rhombohedral β-CCuNS, substitutional Pt on the Cu site (Pt_Cu), 1 in 8
functional: DFT (LDA)
remark: doubtful: a missing or small moment may come from starting with too little spin, or none
calculated HOMO-LUMO energy gap ΔE_HL: 0.000 eV

tetragonal ordered Ga0.25Al0.75As in I-42m, tetragonal, neutral Al vacancy (V_Al) (site 2 of 2), 32-atom cell
functional: DFT-PBEsol
calculated HOMO-LUMO energy gap ΔE_HL: 0.000 eV

rhombohedral Al6As3In2Sb5 in R3m, rhombohedral, substitutional Te on the Sb site (Te_Sb) (site 5 of 5), 1 in 15
functional: DFT-PBEsol
remark: doubtful: it relaxed to a cell whose proportions differ from the given one's by over 8%
calculated HOMO-LUMO energy gap ΔE_HL: 0.000 eV

TiSnPt2S8 in P2/m
functional: DFT-PBEsol
calculated HOMO-LUMO energy gap ΔE_HL: 0.000 eV